DFT results

r²SCAN+D3(BJ) run on LiC [No. 71] finished: calculated smallest direct gap = 3.905 eV
HSE06 run on 3C-SiC, +2.4% [110] uniaxial strain finished: calculated smallest direct gap = 5.787 eV [observed: unstrained SiC (cubic, F-43m): smallest direct gap 6.0 eV (300 K)]